Task: estimate the r2SCAN shifted to the HSE06 gap result for Sc₂WO₆ (scandium tungsten oxide) (space group P321).
Answer: refractive index at long wavelengths 2.17, electronic permittivity 4.72, refractive index at 589 nm 2.24, birefringence at long wavelengths 0.040, birefringence at 589 nm 0.039 and Abbe number 25

Q: What does r2SCAN+rVV10 shifted to the HSE06 gap give for C₈H₃₆N₄O₁₆P₄ (space group P1̄)?
A: The refractive index at long wavelengths is 1.56, the electronic permittivity is 2.43, the refractive index at 589 nm is 1.57, the birefringence at long wavelengths is 0.044, the birefringence at 589 nm is 0.045 and the Abbe number is 75.

Q: What does r2SCAN shifted to the HSE06 gap give for Na₂TbMoO₄(PO₄) (space group Ibca)?
A: The refractive index at long wavelengths is 1.74, the electronic permittivity is 3.01, the refractive index at 589 nm is 1.76, the birefringence at long wavelengths is 0.046, the birefringence at 589 nm is 0.048 and the Abbe number is 39.

Experimentally, La2SiO5 (P21/c) has a refractive index of 1.855 (at 589 nm, middle principal value).
Task: estimate the r2SCAN shifted to the HSE06 gap result for X1-La₂SiO₅.
Answer: refractive index at long wavelengths 1.85, electronic permittivity 3.43, refractive index at 589 nm 1.88, birefringence at long wavelengths 0.028, birefringence at 589 nm 0.030 and Abbe number 50

Task: estimate the r2SCAN shifted to the HSE06 gap result for Cs₂KCo(CN)₆ (space group P2₁/c).
Answer: refractive index at long wavelengths 1.57, electronic permittivity 2.47, refractive index at 589 nm 1.59, birefringence at long wavelengths 0.006, birefringence at 589 nm 0.006 and Abbe number 53

Task: estimate the r2SCAN shifted to the HSE06 gap result for Fr2Np3O8(TeO3)2 (space group P-1).
Answer: refractive index at long wavelengths 1.83, electronic permittivity 3.36, refractive index at 589 nm 1.87, birefringence at long wavelengths 0.084, birefringence at 589 nm 0.093 and Abbe number 30

Task: estimate the r2SCAN+rVV10 shifted to the HSE06 gap result for Rb₃ScPu₂Te₆ (rubidium scandium plutonium telluride) (space group C2/m).
Answer: refractive index at long wavelengths 2.41, electronic permittivity 5.81, refractive index at 589 nm 2.67, birefringence at long wavelengths 0.224, birefringence at 589 nm 0.402 and onset of direct absorption at 1 per μm 2.21 eV

Q: What does r2SCAN shifted to the HSE06 gap give for Ba₂HfTiO₆ (barium hafnium titanium oxide) (space group Fm3̄m)?
A: The refractive index at long wavelengths is 2.14, the electronic permittivity is 4.59, the refractive index at 589 nm is 2.20, the Abbe number is 26, the onset of direct absorption at 1 per μm is 4.14 eV and the calculated onset above band gap is 0.15 eV.

In the lab, SrAl4O7 (C2/c) shows a refractive index of 1.614 (at 589 nm, least principal value).
Q: What does r2SCAN shifted to the HSE06 gap give for SrAl4O7 (space group Pmn21)?
A: The refractive index at long wavelengths is 1.61, the electronic permittivity is 2.58, the refractive index at 589 nm is 1.62, the birefringence at long wavelengths is 0.006, the birefringence at 589 nm is 0.006 and the Abbe number is 60.

Q: What does r2SCAN shifted to the HSE06 gap give for LiN₂HO₆ (space group C2/c)?
A: The refractive index at long wavelengths is 1.60, the electronic permittivity is 2.56, the refractive index at 589 nm is 1.62, the birefringence at long wavelengths is 0.342, the birefringence at 589 nm is 0.366 and the Abbe number is 38.

Task: estimate the r2SCAN shifted to the HSE06 gap + SOC result for intermetallic K₂NaAlBi₂ (space group Ibam).
Answer: refractive index at long wavelengths 3.15, electronic permittivity 9.90, refractive index at 589 nm 3.40, birefringence at long wavelengths 0.307, birefringence at 589 nm 0.626 and onset of direct absorption at 1 per μm 0.85 eV

Q: What does r2SCAN shifted to the HSE06 gap give for Sm₂HfS₅ (samarium hafnium sulfide) (space group Pnma)?
A: The refractive index at long wavelengths is 2.77, the electronic permittivity is 7.68, the refractive index at 589 nm is 3.00, the birefringence at long wavelengths is 0.063, the birefringence at 589 nm is 0.091 and the onset of direct absorption at 1 per μm is 2.47 eV.

Q: What does r2SCAN+U shifted to the HSE06 gap give for CeNiUO₆ (cerium nickel uranium oxide) (space group P3̄1c)?
A: The refractive index at long wavelengths is 2.27, the electronic permittivity is 5.15, the refractive index at 589 nm is 2.39, the birefringence at long wavelengths is 0.015, the birefringence at 589 nm is 0.003 and the Abbe number is 12.

Task: estimate the r2SCAN+rVV10 shifted to the HSE06 gap result for CaPb₄S₅ (calcium lead sulfide) (space group Immm).
Answer: refractive index at long wavelengths 3.29, electronic permittivity 10.9, refractive index at 589 nm 3.98, birefringence at long wavelengths 0.176, birefringence at 589 nm 0.327 and onset of direct absorption at 1 per μm 1.57 eV

Task: estimate the r2SCAN+U+rVV10 shifted to the HSE06 gap result for CsTlCrCl₆ (cesium thallium chromium chloride) (space group P312).
Answer: refractive index at long wavelengths 1.86, electronic permittivity 3.45, refractive index at 589 nm 1.97, birefringence at long wavelengths 0.113, birefringence at 589 nm 0.171 and onset of direct absorption at 1 per μm 2.81 eV

Task: estimate the r2SCAN+U shifted to the HSE06 gap result for FeCrTeO6 (space group P42nm).
Answer: refractive index at long wavelengths 2.15, electronic permittivity 4.60, refractive index at 589 nm 2.23, birefringence at long wavelengths 0.141, birefringence at 589 nm 0.149 and Abbe number 17

Q: What does r2SCAN+U shifted to the HSE06 gap give for Ag₆NiF₈ (silver nickel fluoride) (space group R3̄)?
A: The refractive index at long wavelengths is 1.86, the electronic permittivity is 3.46, the refractive index at 589 nm is 1.93, the birefringence at long wavelengths is 0.049, the birefringence at 589 nm is 0.059 and the onset of direct absorption at 1 per μm is 2.63 eV.

Q: What does r2SCAN shifted to the HSE06 gap give for Sr₂InPuO₆ (strontium indium plutonium oxide) (space group P2₁/c)?
A: The refractive index at long wavelengths is 2.01, the electronic permittivity is 4.05, the refractive index at 589 nm is 2.07, the birefringence at long wavelengths is 0.023, the birefringence at 589 nm is 0.028 and the Abbe number is 24.

Q: What does r2SCAN+rVV10 shifted to the HSE06 gap give for K₂TiBr₄Cl₂ (space group C2/m)?
A: The refractive index at long wavelengths is 2.01, the electronic permittivity is 4.03, the refractive index at 589 nm is 2.16, the birefringence at long wavelengths is 0.069, the birefringence at 589 nm is 0.120 and the onset of direct absorption at 1 per μm is 2.89 eV.

Q: What does r2SCAN shifted to the HSE06 gap give for RuSi₄P₄ (space group P1)?
A: The refractive index at long wavelengths is 3.53, the electronic permittivity is 12.5, the refractive index at 589 nm is 3.99, the birefringence at long wavelengths is 0.090, the birefringence at 589 nm is 0.135 and the onset of direct absorption at 1 per μm is 2.54 eV.

Task: estimate the r2SCAN+rVV10 shifted to the HSE06 gap result for Cs₂Cu₂HfSe₄ (cesium copper hafnium selenide) (space group C222).
Answer: refractive index at long wavelengths 2.31, electronic permittivity 5.33, refractive index at 589 nm 2.45, birefringence at long wavelengths 0.116, birefringence at 589 nm 0.148 and Abbe number 12

Task: estimate the r2SCAN+U+rVV10 shifted to the HSE06 gap result for Tl₃Mn₂PdCl₉ (thallium manganese palladium chloride) (space group P3̄m1).
Answer: refractive index at long wavelengths 2.14, electronic permittivity 4.58, refractive index at 589 nm 2.33, birefringence at long wavelengths 0.019, birefringence at 589 nm 0.072 and onset of direct absorption at 1 per μm 2.40 eV

Q: What does r2SCAN+rVV10 shifted to the HSE06 gap give for (N2H5)(N5) (space group P21/c)?
A: The refractive index at long wavelengths is 1.66, the electronic permittivity is 2.75, the refractive index at 589 nm is 1.68, the birefringence at long wavelengths is 0.145, the birefringence at 589 nm is 0.152 and the Abbe number is 56.

Task: estimate the r2SCAN+U shifted to the HSE06 gap result for Ca₂LuWO₆ (calcium lutetium tungsten oxide) (space group C2/m).
Answer: refractive index at long wavelengths 2.14, electronic permittivity 4.56, refractive index at 589 nm 2.22, birefringence at long wavelengths 0.045, birefringence at 589 nm 0.057 and onset of direct absorption at 1 per μm 2.87 eV